First-principles data

Crystal	Theory	ρ [g/cc]	Energy above the lowest-energy combination of other phases [meV atom⁻¹]	Cohesive energy (E_coh) [eV atom⁻¹]
half-Heusler YPdSb	r²SCAN	7.41	-141	4.83